Simulation summary

In at the Σ5 (001) twist grain boundary in bcc Mo, one solute atom per 0.99 nm² / RPBE (remark: the same calculation in r2SCAN missed its lab check) / E_seg,min (from a bulk Mo substitutional site, negative if bound) -0.73 eV
interfacial Ge in the Mo(110)/Ti-TiN(111) coincidence interface (Ti-terminated TiN), A = 0.98 nm² per solute, coincidence lattice of 14:13 surface meshes, azimuthal rotation 0.8°, TiN strained by 0.2% and -2.7% / PBEsol (remark: not checked against measurements; an idealized interface, with no sites tried inside the TiN) / E_seg,min (from a bulk Mo substitutional site, negative if bound) -0.58 eV